Relaxed structures from a DFT study of these cases:
- an O vacancy with 2 N in place of 2 O beside it near the interface of amorphous SiO2 on β-Ga2O3(-201)
- an O vacancy near the interface of amorphous SiO2 on β-Ga2O3(-201)

They can include metastable forms and reference structures, such as a clean host or a free molecule. Learned potentials proposed many of the starting structures, and made any amorphous part.

A periodic cell (Ga60N2O153Si33, charge +4), relaxed in r2SCAN:
248
Lattice="10.5862 0 0 0.3246 10.5813 0 0 0 27.0751" pbc="T T T"
Ga 4.11 6.847 0.32
Ga 8.003 0.611 0.365
Ga 10.284 2.903 0.61
Ga 1.764 4.788 0.672
O 9.779 1.133 0.852
O 3.519 5.182 0.883
O 5.835 7.189 0.91
O 8.061 9.422 0.921
O 1.437 3.061 1.14
O 8.978 6.53 1.053
O 2.071 0.367 1.217
Ga 6.383 8.864 1.293
O 10.769 8.894 1.273
O 6.949 1.677 1.41
O 3.045 8.019 1.38
O 4.134 2.424 1.518
O 6.306 4.507 1.507
O 5.144 10.145 1.494
O 9.097 3.864 1.589
O 0.856 5.996 1.705
Ga 0.161 0.105 2.271
Ga 5.343 1.215 2.35
Ga 7.476 3.254 2.327
Ga 4.543 4.155 2.255
Ga 9.043 8.498 2.292
Ga 2.452 2.115 2.419
Ga 6.614 6.166 2.358
Ga 1.467 7.595 2.42
Ga 3.532 9.638 2.385
Ga 9.71 5.483 2.539
O 7.21 8.022 2.988
O 0.799 1.544 3.333
O 1.732 9.354 3.323
O 9.548 10.079 3.283
O 3.522 0.792 3.442
O 2.994 3.7 3.422
O 5.093 5.716 3.402
O 10.054 7.312 3.422
O 5.799 2.908 3.459
O 7.969 5.324 3.457
O 6.382 0.132 3.643
O 8.535 2.305 3.679
O 4.545 8.585 3.671
O 0.141 4.415 3.753
O 2.32 6.581 3.798
Ga 8.057 0.618 4.188
Ga 10.242 2.713 4.204
Ga 1.852 4.858 4.242
Ga 4.05 6.925 4.268
Ga 6.205 9.072 4.262
Ga 1.573 9.474 5.213
Ga 3.444 0.989 5.289
Ga 5.616 3.132 5.278
Ga 7.807 5.265 5.303
Ga 9.97 7.363 5.289
O 5.119 1.459 5.884
O 7.302 3.597 5.882
O 9.487 5.701 5.92
O 1.063 7.824 5.868
O 3.244 9.899 5.852
O 0.068 0.081 5.991
O 6.62 6.465 6.033
O 8.765 8.553 6.016
O 7.903 0.75 6.063
O 2.288 2.195 6.068
O 10.109 2.857 6.077
O 4.461 4.326 6.059
O 1.704 4.979 6.109
O 3.882 7.093 6.115
O 6.048 9.213 6.092
Ga 0.714 1.607 7.037
Ga 9.429 10.081 7.034
Ga 6.136 0.404 7.122
Ga 8.324 2.501 7.076
Ga 2.915 3.739 7.09
Ga 10.537 4.598 7.118
Ga 5.087 5.846 7.094
Ga 2.116 6.73 7.102
Ga 7.24 7.971 7.103
Ga 4.27 8.854 7.113
O 9.519 1.249 8.074
O 1.143 3.364 8.144
O 3.321 5.483 8.126
O 5.498 7.609 8.109
O 2.732 8.261 8.138
O 7.645 9.725 8.114
O 4.886 10.413 8.132
O 6.805 1.913 8.197
O 8.986 3.984 8.185
O 0.576 6.136 8.16
O 1.685 0.544 8.295
O 3.949 2.704 8.346
O 6.118 4.781 8.333
O 8.269 6.884 8.346
O 10.436 9.016 8.293
Ga 3.362 1.042 8.844
Ga 9.971 7.334 8.844
Ga 7.807 5.192 8.89
Ga 1.549 9.446 8.869
Ga 5.628 3.117 8.962
Ga 9.386 1.391 9.894
Ga 1.017 3.478 10.003
Ga 3.209 5.595 9.971
Ga 5.375 7.716 9.953
Ga 7.501 9.876 9.968
O 4.897 6.041 10.516
O 7.063 8.174 10.512
O 9.204 10.307 10.489
O 0.428 1.849 10.597
O 2.683 3.956 10.617
O 3.127 1.216 10.674
O 9.873 7.403 10.732
O 1.405 9.491 10.726
O 5.622 3.281 10.829
O 7.705 5.254 10.784
O 2.151 6.856 10.81
O 4.325 8.961 10.758
O 6.052 0.384 10.929
O 10.444 4.678 10.877
O 8.346 2.364 11.205
Ga 8.078 7.088 11.617
Ga 10.315 9.216 11.64
Ga 4.276 0.083 11.674
Ga 0.611 6.235 11.683
Ga 5.796 4.945 11.802
Ga 2.804 8.428 11.781
Ga 1.515 0.769 11.891
Ga 8.88 4.185 11.873
Ga 6.413 1.953 12.058
Ga 3.54 2.951 12.053
O 8.741 8.736 12.65
O 10.445 0.225 12.677
O 4.703 1.633 12.748
O 6.473 6.489 12.666
O 3.061 10.096 12.67
Ga 9.164 1.49 12.808
O 0.763 7.87 12.85
O 1.946 2.372 12.909
O 4.239 4.538 12.873
O 9.006 5.965 12.944
O 1.493 5.207 13.018
O 3.78 7.404 13.125
O 6.904 3.664 13.167
N 7.478 0.769 13.348
O 9.707 3.178 13.279
Ga 0.86 3.597 13.734
Ga 3.125 5.777 13.7
Ga 5.498 7.459 13.88
Ga 8.098 9.661 14.113
Si 8.41 6.513 14.412
Si 0.557 7.851 14.477
N 7.295 7.991 14.505
Si 6.911 3.812 14.822
O 0.796 9.368 14.927
O 9.736 7.229 15.048
O 7.722 5.224 15.136
O 1.66 6.845 15.096
O 7.606 2.43 15.415
O 0.662 4.215 15.437
O 5.449 3.878 15.534
O 4.858 7.008 15.498
O 9.016 0.113 15.616
O 3.098 5.104 15.668
Si 1.468 5.469 15.999
Si 0.372 10.353 16.125
O 0.926 1.126 16.27
O 3.111 2.719 16.346
Si 7.969 1.187 16.402
Si 4.099 3.993 16.421
Si 4.801 7.896 16.826
O 3.825 9.21 16.808
O 6.698 0.318 16.89
O 6.341 8.414 17.11
Si 1.997 1.942 17.242
O 0.912 5.922 17.408
O 0.425 9.447 17.434
O 8.87 1.639 17.633
O 4.378 4.452 17.948
Si 6.656 9.732 18.016
O 2.909 0.931 18.074
O 4.192 7.037 18.052
O 8.113 4.051 18.155
Si 3.696 9.999 18.246
O 1.25 2.908 18.3
O 6.411 5.979 18.74
O 9.067 6.367 18.679
Si 8.443 2.632 18.844
Si 4.812 5.771 18.839
Si 10.684 6.212 18.792
O 5.245 10.014 18.8
Si 0.897 9.136 18.968
O 7.914 9.486 18.997
Si 7.853 5.368 19.078
O 2.491 9.364 19.132
O 0.653 7.599 19.354
O 7.062 2.096 19.501
Si 0.591 3.368 19.726
O 0.444 4.976 19.749
O 9.704 2.691 19.839
O 10.452 10.063 19.817
Si 8.914 9.734 20.275
O 4.273 5.787 20.354
O 7.831 4.891 20.62
Si 6.865 1.505 21.013
O 1.433 2.986 21.025
O 7.98 0.359 21.131
O 5.368 0.912 21.167
O 9.04 8.485 21.296
O 3.224 10.286 21.705
O 7.267 2.673 22.047
Si 7.249 4.29 22.017
Si 4.346 5.524 21.97
Si 4.084 0.778 22.14
O 5.693 4.67 22.214
O 3.485 2.247 22.344
Si 2.278 3.301 22.368
O 2.976 4.758 22.375
O 0.83 8.772 22.516
Si 9.776 8.604 22.747
Si 2.101 9.759 22.813
O 4.484 6.831 22.939
O 8.223 4.867 23.161
O 1.132 0.548 23.354
O 9.21 9.939 23.496
O 4.64 0.348 23.602
O 9.305 7.287 23.566
O 1.336 3.095 23.698
O 3.027 9.157 23.997
Si 8.247 6.173 24.11
O 6.717 6.635 24.255
Si 0.815 1.723 24.386
Si 5.191 7.116 24.395
Si 4.356 9.861 24.63
O 9.817 1.589 24.711
O 5.428 8.684 24.809
Si 8.93 0.209 24.862
O 8.688 5.758 25.601
O 4.259 6.572 25.6
O 7.608 0.667 25.66
O 1.531 1.468 25.847
O 9.902 9.718 25.924
O 4.014 10.571 26.052
O 10.799 7.232 26.302
O 1.788 9.386 26.337
Si 2.2 0.214 26.642
O 10.715 4.639 26.711
Si 9.768 6.037 26.739
Si 0.352 8.784 26.684

A periodic cell (Ga60N2O153Si33, charge +3, net moment 1 μB), relaxed in r2SCAN:
248
Lattice="10.5862 0 0 0.3246 10.5813 0 0 0 27.0751" pbc="T T T"
Ga 4.119 6.824 0.293
Ga 8.017 0.6 0.354
Ga 10.299 2.896 0.603
Ga 1.783 4.776 0.664
O 9.799 1.12 0.833
O 3.53 5.176 0.893
O 5.843 7.176 0.891
O 8.085 9.405 0.9
O 1.444 3.056 1.144
O 8.99 6.537 1.051
O 2.077 0.349 1.207
Ga 6.405 8.844 1.252
O 10.786 8.887 1.259
O 6.989 1.647 1.422
O 3.067 8.007 1.375
O 4.146 2.399 1.47
O 6.33 4.497 1.46
O 5.172 10.121 1.489
O 9.127 3.853 1.592
O 0.877 5.973 1.707
Ga 4.591 4.105 2.206
Ga 0.182 0.099 2.252
Ga 5.35 1.225 2.298
Ga 7.482 3.255 2.281
Ga 6.622 6.126 2.319
Ga 9.064 8.471 2.263
Ga 2.505 2.113 2.391
Ga 1.502 7.566 2.399
Ga 3.552 9.624 2.36
Ga 9.736 5.467 2.513
O 7.227 8.011 2.967
O 0.823 1.528 3.325
O 1.745 9.331 3.317
O 9.561 10.069 3.266
O 3.522 0.75 3.429
O 5.821 2.892 3.443
O 3.03 3.676 3.434
O 8.002 5.333 3.445
O 5.127 5.696 3.41
O 10.086 7.305 3.412
O 6.374 0.142 3.656
O 8.544 2.323 3.691
O 4.541 8.588 3.692
O 0.151 4.423 3.78
O 2.332 6.583 3.814
Ga 8.061 0.629 4.127
Ga 10.262 2.706 4.161
Ga 1.884 4.846 4.195
Ga 4.071 6.904 4.225
Ga 6.221 9.064 4.209
Ga 3.467 0.958 5.247
Ga 5.653 3.099 5.229
Ga 1.616 9.434 5.185
Ga 7.843 5.226 5.266
Ga 10.024 7.328 5.258
O 5.121 1.448 5.898
O 7.312 3.588 5.917
O 9.503 5.693 5.935
O 1.085 7.82 5.912
O 3.261 9.888 5.89
O 0.128 0.044 6.012
O 7.941 0.735 6.043
O 6.661 6.429 6.024
O 8.823 8.518 6.01
O 2.317 2.152 6.058
O 10.139 2.835 6.069
O 4.518 4.266 6.101
O 1.757 4.953 6.096
O 3.913 7.066 6.106
O 6.087 9.187 6.068
Ga 0.751 1.583 7.016
Ga 2.946 3.692 7.044
Ga 5.122 5.823 7.045
Ga 7.292 7.929 7.037
Ga 9.478 10.061 6.982
Ga 6.169 0.382 7.054
Ga 8.367 2.475 7.059
Ga 10.572 4.57 7.074
Ga 2.164 6.694 7.081
Ga 4.312 8.826 7.076
O 7.705 9.704 8.043
O 9.555 1.234 8.087
O 1.191 3.332 8.107
O 3.389 5.456 8.145
O 0.624 6.092 8.132
O 5.536 7.592 8.08
O 6.816 1.88 8.191
O 9.016 3.973 8.184
O 2.788 8.229 8.17
O 4.966 10.36 8.167
O 1.719 0.54 8.333
O 10.446 9.005 8.325
O 3.932 2.654 8.371
O 6.132 4.827 8.364
O 8.292 6.882 8.36
Ga 5.63 3.133 8.83
Ga 10.026 7.283 8.796
Ga 1.571 9.428 8.811
Ga 3.418 0.966 8.858
Ga 7.843 5.18 8.889
Ga 7.651 9.82 9.838
Ga 9.44 1.412 9.916
Ga 1.125 3.434 9.939
Ga 5.404 7.75 9.887
Ga 3.31 5.544 9.977
O 7.069 8.195 10.481
O 9.29 10.313 10.507
O 0.507 1.831 10.593
O 2.778 3.902 10.617
O 3.209 1.062 10.744
O 5.571 3.389 10.72
O 4.931 6.159 10.683
O 2.099 6.744 10.716
O 9.912 7.337 10.691
O 1.492 9.473 10.735
O 10.532 4.585 10.79
O 7.719 5.295 10.824
O 4.369 8.983 10.76
O 8.272 2.482 10.967
O 6.377 0.26 11.128
Ga 8.164 7.139 11.534
Ga 2.791 8.312 11.516
Ga 6.534 2.166 11.743
Ga 0.592 6.127 11.73
Ga 10.371 9.172 11.661
Ga 4.427 0.015 11.765
Ga 9.04 4.007 11.79
Ga 5.969 5.05 11.844
Ga 1.559 0.795 11.863
Ga 3.681 2.972 12.022
O 8.701 8.732 12.525
O 4.928 1.666 12.643
O 0.017 0.138 12.721
O 0.6 7.804 12.847
Ga 7.809 10.291 12.758
O 2.118 2.313 12.921
O 4.393 4.583 12.859
O 9.399 5.558 12.894
O 3.187 9.993 12.864
O 1.601 5.092 12.993
O 7.079 6.531 13.045
O 3.408 7.427 13.049
O 6.911 3.61 13.098
O 9.809 2.903 13.233
Ga 9.251 1.169 13.436
N 6.039 9.829 13.527
Ga 0.921 3.499 13.697
Ga 3.207 5.728 13.67
Si 8.352 6.117 14.043
Ga 3.687 8.813 14.235
Si 10.792 7.8 14.44
N 5.518 9.765 14.562
Si 6.846 3.707 14.771
O 9.26 7.284 14.772
O 0.707 9.257 14.982
O 7.798 4.999 15.08
O 1.234 6.751 15.095
O 7.444 2.302 15.341
O 0.684 4.052 15.42
O 4.29 7.546 15.395
O 9.257 0.475 15.507
O 5.39 3.932 15.472
O 3.042 5.193 15.62
Si 1.349 5.394 15.968
Si 0.432 10.391 16.123
O 1.156 1.036 16.307
Si 8.01 1.196 16.389
O 3.108 2.807 16.39
Si 4.072 4.094 16.404
O 6.849 0.218 16.913
Si 4.603 8.089 16.872
O 3.685 9.457 16.927
O 6.179 8.439 17.083
Si 2.039 2.01 17.325
O 0.843 5.781 17.417
O 0.319 9.546 17.461
O 8.845 1.772 17.61
O 4.388 4.585 17.903
Si 6.642 9.687 18.022
O 4.082 7.126 18.052
O 7.988 4.128 18.168
O 3.01 1.161 18.279
O 1.16 2.94 18.305
Si 3.678 10.192 18.404
O 9.054 6.397 18.714
Si 8.367 2.711 18.842
Si 4.776 5.891 18.843
O 6.373 6.131 18.755
Si 10.67 6.219 18.797
O 5.255 10.064 18.837
Si 0.835 9.202 18.979
O 7.855 9.357 19.031
Si 7.791 5.451 19.099
O 0.697 7.627 19.247
O 2.403 9.554 19.185
O 7.014 2.101 19.481
O 9.624 2.787 19.842
Si 0.533 3.412 19.755
O 0.44 5.026 19.806
O 10.361 10.058 19.85
Si 8.832 9.69 20.308
O 4.24 5.848 20.352
O 7.753 4.954 20.628
Si 6.806 1.523 21.001
O 1.375 2.985 21.035
O 7.867 0.327 21.118
O 5.298 0.976 21.152
O 9.013 8.455 21.328
O 3.203 10.311 21.706
O 7.253 2.693 22.011
Si 7.201 4.312 22.025
Si 4.306 5.551 21.977
Si 4.045 0.815 22.164
O 5.634 4.657 22.199
O 2.919 4.787 22.339
O 3.438 2.279 22.357
Si 2.231 3.324 22.376
O 0.818 8.777 22.521
Si 9.765 8.6 22.776
Si 2.089 9.772 22.826
O 4.462 6.847 22.936
O 8.193 4.872 23.157
O 1.114 0.563 23.347
O 9.199 9.954 23.482
O 4.625 0.376 23.6
O 9.293 7.285 23.59
O 1.295 3.113 23.704
O 3.029 9.173 23.992
Si 8.222 6.17 24.13
O 6.693 6.618 24.251
Si 0.8 1.728 24.395
Si 5.172 7.126 24.406
Si 4.372 9.865 24.627
O 9.806 1.591 24.717
O 5.443 8.695 24.775
Si 8.918 0.206 24.866
O 8.686 5.748 25.607
O 4.237 6.556 25.583
O 7.601 0.658 25.658
O 1.538 1.467 25.839
O 9.91 9.698 25.894
O 4.024 10.569 26.049
O 10.805 7.225 26.291
O 1.794 9.385 26.321
Si 2.211 0.208 26.633
O 10.727 4.636 26.7
Si 9.776 6.031 26.737
Si 0.362 8.779 26.669

A periodic cell (Ga60N2O153Si33, charge +3, net moment 1 μB), relaxed in r2SCAN:
248
Lattice="10.5862 0 0 0.3246 10.5813 0 0 0 27.0751" pbc="T T T"
Ga 4.113 6.821 0.281
Ga 8.012 0.595 0.351
Ga 10.284 2.896 0.601
Ga 1.773 4.771 0.662
O 9.791 1.12 0.841
O 3.521 5.172 0.878
O 5.834 7.17 0.889
O 8.075 9.399 0.894
O 1.43 3.052 1.142
O 8.987 6.546 1.059
O 2.072 0.344 1.213
Ga 6.397 8.837 1.253
O 10.786 8.883 1.264
O 6.975 1.638 1.416
O 3.061 7.998 1.374
O 4.133 2.391 1.464
O 6.315 4.489 1.455
O 5.162 10.111 1.496
O 9.111 3.852 1.589
O 0.866 5.966 1.71
Ga 4.576 4.098 2.196
Ga 0.169 0.091 2.254
Ga 5.337 1.217 2.295
Ga 7.466 3.246 2.275
Ga 6.605 6.119 2.317
Ga 9.053 8.459 2.256
Ga 2.491 2.103 2.385
Ga 1.494 7.561 2.395
Ga 3.541 9.615 2.363
Ga 9.72 5.463 2.517
O 7.214 8.005 2.967
O 0.811 1.521 3.325
O 1.733 9.323 3.318
O 9.546 10.058 3.263
O 3.51 0.744 3.427
O 5.803 2.882 3.438
O 3.013 3.672 3.424
O 7.983 5.324 3.442
O 5.11 5.687 3.405
O 10.066 7.296 3.416
O 6.357 0.134 3.657
O 8.524 2.31 3.686
O 4.526 8.58 3.696
O 10.718 4.415 3.778
O 2.316 6.578 3.811
Ga 8.046 0.616 4.126
Ga 10.242 2.696 4.15
Ga 1.866 4.841 4.184
Ga 4.056 6.895 4.222
Ga 6.208 9.056 4.211
Ga 3.447 0.943 5.243
Ga 5.625 3.084 5.222
Ga 1.591 9.42 5.185
Ga 7.814 5.215 5.261
Ga 9.995 7.318 5.261
O 5.098 1.436 5.901
O 7.285 3.575 5.911
O 9.474 5.68 5.932
O 1.058 7.806 5.911
O 3.235 9.877 5.889
O 0.092 0.027 5.999
O 7.909 0.713 6.042
O 6.636 6.418 6.018
O 8.797 8.504 6.025
O 2.294 2.134 6.055
O 10.109 2.82 6.056
O 4.491 4.257 6.089
O 1.729 4.944 6.084
O 3.887 7.054 6.101
O 6.064 9.176 6.07
Ga 0.716 1.566 6.996
Ga 8.336 2.457 7.043
Ga 2.917 3.686 7.029
Ga 5.097 5.809 7.038
Ga 7.264 7.913 7.045
Ga 9.451 10.046 6.995
Ga 6.146 0.362 7.058
Ga 10.542 4.556 7.058
Ga 2.136 6.681 7.075
Ga 4.285 8.809 7.072
O 9.513 1.21 8.067
O 1.159 3.318 8.082
O 3.356 5.446 8.137
O 0.597 6.07 8.133
O 5.509 7.571 8.068
O 7.664 9.683 8.072
O 6.792 1.86 8.195
O 8.99 3.946 8.183
O 2.759 8.213 8.164
O 4.93 10.353 8.16
O 1.669 0.519 8.316
O 10.428 8.984 8.333
O 3.903 2.651 8.357
O 6.108 4.806 8.353
O 8.268 6.857 8.361
Ga 3.368 0.965 8.803
Ga 5.605 3.115 8.823
Ga 10 7.263 8.8
Ga 1.552 9.406 8.828
Ga 7.817 5.155 8.887
Ga 9.344 1.391 9.888
Ga 1.056 3.45 9.904
Ga 5.357 7.701 9.874
Ga 7.604 9.756 9.88
Ga 3.252 5.54 9.969
O 0.412 1.848 10.535
O 7.023 8.126 10.485
O 9.245 10.285 10.492
O 2.716 3.889 10.591
O 3.112 1.056 10.696
O 5.546 3.339 10.708
O 4.896 6.103 10.656
O 2.057 6.748 10.723
O 9.876 7.328 10.695
O 4.313 8.95 10.698
O 10.472 4.577 10.782
O 7.677 5.253 10.829
O 1.474 9.492 10.762
O 8.208 2.434 10.985
O 6.304 0.144 11.227
Ga 8.132 7.093 11.542
Ga 2.76 8.302 11.572
Ga 4.341 0.021 11.667
Ga 0.55 6.112 11.731
Ga 10.32 9.162 11.666
Ga 1.435 0.827 11.76
Ga 6.484 2.119 11.777
Ga 8.993 3.971 11.799
Ga 5.922 4.989 11.816
Ga 3.611 2.943 11.991
O 8.655 8.698 12.528
O 4.847 1.635 12.596
O 10.554 0.135 12.702
O 4.357 4.506 12.838
O 0.61 7.807 12.835
O 2.044 2.274 12.875
O 9.374 5.548 12.877
O 3.367 9.865 12.885
Ga 7.692 10.191 12.892
O 1.564 5.055 12.976
O 3.527 7.299 12.985
O 6.889 3.577 13.107
O 7.058 6.519 13.062
O 9.76 2.869 13.234
Ga 9.18 1.126 13.456
Ga 0.872 3.467 13.696
Ga 3.179 5.654 13.652
Si 8.346 6.116 14.045
Ga 4.241 8.655 13.994
N 6.001 9.843 14.034
Si 10.804 7.804 14.436
N 5.43 0.094 14.826
Si 6.852 3.706 14.781
O 9.275 7.269 14.762
O 0.641 9.266 14.977
O 7.809 4.994 15.079
O 1.254 6.751 15.07
O 7.474 2.331 15.383
O 0.697 4.057 15.412
O 4.593 7.56 15.354
O 9.273 0.507 15.525
O 5.395 3.942 15.466
O 3.064 5.219 15.612
Si 1.363 5.403 15.955
Si 0.45 10.398 16.121
O 1.177 1.044 16.296
Si 8.06 1.24 16.433
O 3.11 2.833 16.379
Si 4.086 4.108 16.404
Si 4.734 8.116 16.851
O 3.79 9.453 16.915
O 6.922 0.275 17.014
O 6.294 8.487 17.127
Si 2.066 2.006 17.315
O 0.865 5.791 17.405
O 0.358 9.565 17.47
O 8.926 1.815 17.633
O 4.412 4.589 17.904
O 4.161 7.127 17.988
Si 6.709 9.727 18.091
O 3.059 1.157 18.244
O 8.033 4.141 18.188
O 1.196 2.929 18.312
Si 3.741 10.19 18.384
O 9.1 6.413 18.726
Si 4.817 5.904 18.826
O 6.415 6.133 18.759
Si 10.715 6.231 18.797
Si 8.422 2.731 18.87
O 5.304 10.084 18.875
Si 0.894 9.212 18.977
Si 7.836 5.467 19.111
O 7.914 9.381 19.098
O 0.75 7.636 19.242
O 2.466 9.553 19.165
O 7.074 2.107 19.508
Si 0.585 3.422 19.76
O 0.501 5.037 19.799
O 9.672 2.813 19.877
O 10.44 10.067 19.874
O 4.267 5.885 20.333
Si 8.911 9.717 20.349
O 7.807 4.977 20.64
Si 6.874 1.534 21.032
O 1.429 2.994 21.037
O 7.967 0.366 21.158
O 5.378 0.957 21.193
O 9.075 8.469 21.355
O 3.26 10.314 21.723
O 7.289 2.72 22.035
Si 7.239 4.338 22.031
Si 4.341 5.581 21.959
Si 4.102 0.821 22.18
O 5.673 4.694 22.18
O 3.501 2.292 22.34
O 2.965 4.801 22.33
Si 2.289 3.333 22.373
O 0.871 8.775 22.547
Si 9.819 8.606 22.802
Si 2.137 9.781 22.836
O 4.486 6.876 22.925
O 8.227 4.892 23.169
O 1.151 0.575 23.339
O 9.255 9.965 23.5
O 4.651 0.406 23.637
O 9.332 7.297 23.618
O 1.357 3.119 23.706
O 3.065 9.19 24.015
Si 8.244 6.19 24.138
O 6.713 6.637 24.236
Si 0.846 1.737 24.393
Si 5.193 7.145 24.399
Si 4.405 9.881 24.65
O 9.852 1.606 24.726
O 5.477 8.708 24.786
Si 8.955 0.227 24.875
O 8.679 5.766 25.623
O 4.254 6.569 25.57
O 7.63 0.684 25.651
O 1.578 1.466 25.837
O 9.921 9.715 25.917
O 4.05 10.56 26.082
O 0.224 7.229 26.299
O 1.806 9.383 26.324
Si 2.228 0.204 26.64
O 10.718 4.638 26.701
Si 9.776 6.039 26.746
Si 0.372 8.782 26.675
